formula	space group	system	method	remark	result	measured
Ge2Si5C5Sn2	R3m	neutral point defect Cu_i, 42 atoms per supercell, pure elements as reference	LDA	doubtful: it includes the strain energy of another functional's geometry	defect formation energy 1.44 eV	-
Nb2WMo4	R3m	Ta substituting for Nb (site 1 of 2), 1 in 8	r²SCAN	-	lattice constant a 4.511 Å; cell parameter along the c axis 19.37 Å; ⟨d_NN⟩ (dopant site, 14-fold coordination) 2.947 Å; per-atom volume change ΔV/V_0 -0.011 %	-
Ni3Cu	P4/mmm	(110) face, film thickness 3.5 Å	mBEEF	-	N(E) within ~0.2 eV of E_F 1.092 states/eV per atom; near-E_F spin polarization -68.02 %; largest local magnetic moment (spin contribution) 0.800 μB	-
Co2TeO3Cl2	P2_1/m	2D sheet, layer number N = 1	r²SCAN+rVV10	-	E_vac − E_CBM 5.86 eV	-
Zr3In	P6_3/mmc	-	HSE06	-	N(E) within ~0.2 eV of E_F 0.641 states/eV per atom	-
In2AlP3	C222	neutral point defect V_P (next to 1 Al and 3 In), 24 atoms per supercell, pure elements as reference	optB88-vdW	doubtful: it includes the strain energy of another functional's geometry	defect formation energy 2.42 eV	-
InAl4N5	I-4	point defect Ge_N (next to 3 Al and 1 In), site fraction 1/20	TASK	-	net μ_spin per cell 1 μB; largest local magnetic moment (spin contribution) 0.327 μB	-
rutile SnO2	-	point defect Li_Sn, site fraction 1/8	PBEsol+SOC	-	maximum magnitude of the site-projected orbital moment 0.005 μB	-
Pb2SnMgTe4	P-1	-	r²SCAN	-	cell volume per atom 32.1 Å³/atom	-
Zr5RuCo4	P4/mmm	(110) face, film thickness 9.0 Å	HSEsol	doubtful: it includes the strain energy of another functional's geometry	surface energy per unit area 2.33 J/m2	-
Ru2NiCu	P4/mmm	neutral point defect Cu_Ru, simulation box of 36 atoms	r²SCAN	-	N(E) within ~0.4 eV of E_F 1.144 states/eV per atom	-
Zr4Ag3AuZn8	Imm2	-	PET-OMAD-S (machine-learned potential)	-	cell volume per atom 16.5 Å³/atom	-
Ba2YZrO6	C2/m	-	HSE06	-	N(E) within ~0.4 eV of E_F 0.705 states/eV per atom	-
Hf4Ti2CN5	P3m1	neutral point defect V_Hf (site 4 of 4), simulation box of 48 atoms	r²SCAN	-	N(E) within ~0.4 eV of E_F 0.286 states/eV per atom	-
zinc-blende AlAs	-	(110) face, film thickness 4.0 Å	r²SCAN	-	calculated bandgap energy 2.33 eV	bulk AlAs (F-43m): band gap = 2.17 eV (300 K)
YB2C	Pbam	(100) face, film thickness 10.0 Å	MS-B86bl	-	work function 2.77 eV	-
CaRhAsF	P4/nmm	(101) surface, 10.8 Å film	PBEsol	-	work function 4.04 eV	-
IrGe2	Fm-3m	neutral point defect V_Ir, Ge-rich case, periodic cell with 24 atoms	LAK	doubtful: it includes the strain energy of another functional's geometry	defect formation energy 1.43 eV	-
PdNi3Se6	R3	neutral point defect Pd_Ni (site 3 of 3), 30 atoms per supercell, pure elements as reference	BEEF-vdW	doubtful: it includes the strain energy of another functional's geometry	defect formation energy 0.28 eV	-
Si3C2Ge	P-4m2	-	GFN1-xTB (tight binding)	-	N(E) within ~0.4 eV of E_F 0.097 states/eV per atom	-
MnCuGa	P63/mmc	Ag substituting for Cu, 1 in 12	PBEsol	-	lattice constant a 4.113 Å; cell parameter along the c axis 5.271 Å; ⟨d_NN⟩ (dopant site, 11-fold coordination) 2.670 Å; per-atom volume change ΔV/V_0 1.594 %	-
Y3TaPt12	P4/mmm	neutral Pt-on-Y antisite (site 2 of 2), 32-atom cell	PBEsol	-	N(E) within ~0.4 eV of E_F 0.629 states/eV per atom	-
tetragonal PdF2	-	(001) face, film thickness 8.7 Å	WC	-	N(E) within ~0.2 eV of E_F 0.806 states/eV per atom	-
HfAgZn	P-62m	neutral point defect Ag_Hf, simulation box of 27 atoms	r²SCAN+SOC	-	N(E) within ~0.4 eV of E_F 0.569 states/eV per atom	-